Calculated properties

r²SCAN predicts that LiCa2Pt4Si3 (space group P-4m2) has a reflectivity (450 nm) of 46 %, a reflectivity (550 nm) of 51 %, a reflectivity (633 nm) of 57 % and a reflectivity (650 nm) of 57 %.